MoNbGe2 (P-6m2), at a pressure of 5 GPa
functional: v2-sregTM
density of states within about 0.2 eV of the Fermi level: 1.279 states/eV per atom
mean Fermi velocity: 2.721 10⁵ m/s

ordered ScSe0.2S0.8 (R-3m)
functional: HSE06
density of states within about 0.2 eV of the Fermi level: 0.475 states/eV per atom

Pt3CuAl2 (P3m1)
functional: HSE06
density of states within about 0.2 eV of the Fermi level: 0.307 states/eV per atom
shear modulus (Hill average): 49.76 GPa
Young's modulus (Hill average): 136.2 GPa
elastic constant C11: 225.9 GPa
elastic constant C12: 144.3 GPa
elastic constant C13: 125.5 GPa

CaCu2Al (R-3m), in the BaCu2Al lattice
functional: optB88-vdW+U+SOC
density of states within about 0.2 eV of the Fermi level: 0.491 states/eV per atom

Ag2NiAu (P4/mmm), at a pressure of 3 GPa
functional: MVS
remark: doubtful: the average over energy may be far from the value at the Fermi level itself, and can even change the other way
density of states within about 0.2 eV of the Fermi level: 0.586 states/eV per atom

Mn2Fe5Pd3 (P2/m)
functional: PBEsol
remark: doubtful
density of states within about 0.2 eV of the Fermi level: 0.938 states/eV per atom
spin polarisation near the Fermi level: -2.33 %
largest spin moment on one atom: 2.854 μB

La2NiCu (P2_1/m)
functional: r2SCAN
density of states within about 0.2 eV of the Fermi level: 0.886 states/eV per atom

FePd4Pt4 (C2/m), on the lattice of FePd4Ni4
functional: r2SCAN
density of states within about 0.2 eV of the Fermi level: 0.856 states/eV per atom
spin polarisation near the Fermi level: -13.81 %
largest spin moment on one atom: 3.393 μB

MnWN2 (P63/mmc)
functional: WC
density of states within about 0.2 eV of the Fermi level: 0.377 states/eV per atom
largest spin moment on one atom: 2.403 μB

BaMgAgGa (R3m), at a pressure of 1.5 GPa
functional: PBEsol
density of states within about 0.2 eV of the Fermi level: 0.624 states/eV per atom
mean Fermi velocity: 3.477 10⁵ m/s

CrRu3 (Imm2)
functional: TPSS
density of states within about 0.2 eV of the Fermi level: 1.005 states/eV per atom
mean Fermi velocity: 4.042 10⁵ m/s

Mn2FeSi (P4/mmm)
functional: r2SCAN
remark: doubtful: it relaxed to a cell whose proportions differ from the given one's by over 8%
density of states within about 0.2 eV of the Fermi level: 0.400 states/eV per atom
mean Fermi velocity: 2.296 10⁵ m/s
spin polarisation near the Fermi level: 5.49 %
largest spin moment on one atom: 2.994 μB